{"compound": "NiRhTaO6", "space_group": "P42nm", "method": "r²SCAN+U", "VB1–VB2 splitting in the spin channel of the VBM [eV]": 0.03}
{"compound": "La2MgMnSe5", "space_group": "Cmc21", "method": "r2SCAN", "VB1–VB2 splitting in the spin channel of the VBM [eV]": 0.07}
{"compound": "Li2NiTiO4", "space_group": "P2/m", "method": "r²SCAN+U", "VB1–VB2 splitting in the spin channel of the VBM [eV]": 0.15}
{"compound": "KNa2BaFeTi3Si4O18", "space_group": "P1", "method": "r²SCAN+U", "VB1–VB2 splitting in the spin channel of the VBM [eV]": 0.21}